Simulation summary

- gadolinium copper aluminum germanide GdCuAl4Ge2 (space group R-3m): PET-OMat-S (machine-learned potential) energy of formation -0.35 eV/atom
- SiGeC2 (space group P3m1), at 8 GPa: SevenNet-l3i5 (machine-learned potential) volume 10.9 Å³/atom
- ordered Ga0.2Al0.8As0.8Sb0.2 (space group Imm2), under biaxial strain of +1.5% in the (001) plane: HSE06 calculated smallest direct gap 1.612 eV, energy relative to the unstrained cell 3.667 meV/atom, mean in-plane stress, positive in tension 1.790 GPa
- BiCu2O2Se2Y (space group Cmm2), 10 GPa: MACE-MPA-0 (machine-learned potential) volume 15.7 Å³/atom